We ran WC on NiGa4 (I4/mmm) and found that its D(E) averaged from about 0.2 eV below to about 0.2 eV above E_F is 0.416 states/eV per atom.